Computed values

Task: estimate the ωB97X-D3(BJ) result for the gas-phase abstraction Si(CH3)4 + Br → Si(CH2)(CH3)3 + HBr.
Answer: change in entropy from reactants to products at 298 K and 1 bar 56.4 J/(mol K) and ZPE contribution to the enthalpy of reaction -20.2 kJ/mol

Q: What does ωB97X-D3(BJ) give for the gas-phase abstraction Si(CH3)3(N(CH3)2) + Cl → Si(CH3)3(N(CH2)(CH3)) + HCl?
A: The change in entropy from reactants to products at 298 K and 1 bar is 31.9 J/(mol K) and the ZPE contribution to the enthalpy of reaction is -18.1 kJ/mol.

Q: What does ωB97X-D3(BJ) give for the gas-phase addition MoO₂(pentane-2,4-dionato)2 + HCHO → Mo(HCOO)(pentane-2,4-dionato)2(OH) (acac: acetylacetonate)?
A: The change in entropy from reactants to products at 298 K and 1 bar is -149.6 J/(mol K) and the ZPE contribution to the enthalpy of reaction is 11.7 kJ/mol.

Task: estimate the ωB97X-D3(BJ) result for the gas-phase addition MoO2Br2 + SiH3N(CH3)2 → MoO(N(CH3)2)(SiH3O)Br2.
Answer: change in entropy from reactants to products at 298 K and 1 bar -173.6 J/(mol K) and ZPE contribution to the enthalpy of reaction 4.8 kJ/mol

Task: estimate the ωB97X-D3(BJ) result for the gas-phase ligand exchange W((CH3)3CN)2(N(CH3)2)2 + AlH3 → WH((CH3)3CN)2(N(CH3)2) + AlH2(N(CH3)2).
Answer: change in entropy from reactants to products at 298 K and 1 bar 18.5 J/(mol K) and ZPE contribution to the enthalpy of reaction 9.1 kJ/mol

Q: What does ωB97X-D3(BJ) give for the gas-phase protolysis MoO(NH2)3Cl + NH3 → MoO(NH2)4 + HCl?
A: The change in entropy from reactants to products at 298 K and 1 bar is 0.3 J/(mol K) and the ZPE contribution to the enthalpy of reaction is -8.6 kJ/mol.

Task: estimate the ωB97X-D3(BJ) result for the gas-phase abstraction Mo((CH3)3CN)2Cl2 + CH3 → Mo(CH3C(CH2)(CH3)N)((CH3)3CN)Cl2 + CH4 (remark: a species has a lower, rearranged form).
Answer: change in entropy from reactants to products at 298 K and 1 bar 4.6 J/(mol K) and ZPE contribution to the enthalpy of reaction 0.8 kJ/mol

Q: What does ωB97X-D3(BJ) give for the oxidative addition IrH(PF₃)₃(g) + CH₄(g) → IrH₂(CH₃)(PF₃)₃(g)?
A: The change in entropy from reactants to products at 298 K and 1 bar is -145.3 J/(mol K) and the ZPE contribution to the enthalpy of reaction is 6.0 kJ/mol.